PBEsol on r2SCAN+rVV10 geometries predicts that a shorted capacitor of polar (Pca21) Hf0.5Zr0.5O2 (001) between W(110) electrodes (8 cation planes thick, ordered alloy, bcc W strained to fit the film, abrupt single-domain model, polarization counted from cubic fluorite, polarized from bottom to top, with one added O atom between cation planes 5 and 6 from the bottom, one per 79 Å², neutral cell) (remark: not checked against measurements; includes a change in the film far from the defect) has a formation energy of the added O (relative to O2 at 0 K, uncorrected) of -0.99 eV.

LDA + Kubo-Greenwood on PBEsol geometries predicts that randomly distributed substitutional V on Rh sites in cubic rhodium (space group Fm-3m) (12.0 defects per 100 lattice sites, static lattice, directionally averaged) has a residual resistivity of 28.8 μΩ cm and a residual resistivity per defect concentration of 2.4 μΩ cm per % of sites.

rev-vdW-DF2 predicts that SiBr<sub>2</sub>* → SiBr* + Br* on the Sc/Si-terminated ScSi(010) surface (lattice constants c < a < b) (remark: this method missed its lab check; no saddle was found on the path) has an energy of the proposed path's top above the adsorbed reactant of 0.00 eV and an energy of the proposed path's top relative to the gas-phase reactant of -3.41 eV.

PBE0-D3(BJ)//ωB97X-D3(BJ) gives the gas-phase dissociative electron attachment e⁻ + Pt(MeCp)Me2(NH2) → PtMe2(NH2)⁻ + MeCp (remark: not checked against measurements) a thermochemical threshold energy at 0 K of 0.58 eV.

DFT-r2SCAN predicts that ordered Bi-for-Ge substitution (1 per 16 Ge sites) in germanium (space group Fd-3m) (electrically neutral F-43m cell of Ge<sub>15</sub>Bi, tensile test along [111], fully relaxed apart from the imposed strain) has a true tensile stress (at 11.9% tensile strain) of 9.81 GPa.

r2SCAN molecular dynamics gives the recoil ejection of Hf from the surface of initially bare amorphous HfO<sub>2</sub>, then with 2.5 HCl per nm² added (kick along the outward normal to the Hf atom, which has 5 Hf-O and 2 Hf-Cl bonds to the surface and lies 1.56 Å below the highest atom, 1.19 nm² cell at 0 K, one trajectory after a recoil of 19.06 eV, the departing fragment being the kicked atoms with any ligands that hung on them, less any that have broken away) (remark: may be off, as the trajectory didn't conserve energy well; a learned potential made the glass) a rise of the departing fragment (at 11.8 fs) of 0.53 Å, a rise of the departing fragment (at 23.8 fs) of 1.03 Å, a rise of the departing fragment (at 37.3 fs) of 1.53 Å, a rise of the departing fragment (at 52.3 fs) of 2.03 Å, a rise of the departing fragment (at 70.3 fs) of 2.51 Å and a rise of the departing fragment (at 95.8 fs) of 3.02 Å.

r2SCAN+rVV10//rev-vdW-DF2 predicts that the reaction Al(C2H5)3* → Al(C2H5)2* + C2H5* on Al/Ni-terminated NiAl(110) precovered with 0.6 iPr-amd per nm² (1.64 nm² cell, iPr-amd: N,N'-diisopropylacetamidinate) (remark: the same calculation in rev-vdW-DF2 missed its lab check on clean surfaces' barriers; the clean surface's cell may differ in width) has an energy of the transition state less that on the clean surface, both relative to the gas of 0.00 eV.

PBEsol on HSE06 geometries predicts that interstitial H (charge +1; 0.6 Å into the amorphous SiO2 from the interface; nearest its centre are H at 0.0 Å, O at 1.0 Å and O at 2.0 Å) in a stack of a-SiO<sub>2</sub>/a-InGaZnO<sub>4</sub> stack (remark: atoms' shifts narrowly missed their lab check; one small model of the interface) has an initial-state Si 2p binding-energy shift caused by the defect (one atom 2.8 Å from the defect's centre) of 0.54 eV, an initial-state Si 2p binding-energy shift caused by the defect (one atom 3.2 Å from the defect's centre) of 0.48 eV, an initial-state O 1s binding-energy shift caused by the defect (one atom 3.3 Å from the defect's centre) of -0.07 eV, an initial-state O 1s binding-energy shift caused by the defect (one atom 3.4 Å from the defect's centre, the lower in value of 2 sorts there) of 0.37 eV, an initial-state O 1s binding-energy shift caused by the defect (one atom 3.4 Å from the defect's centre, the higher in value of 2 sorts there) of 0.48 eV and an initial-state O 1s binding-energy shift caused by the defect (one atom 3.5 Å from the defect's centre, the lower in value of 2 sorts there) of 0.31 eV.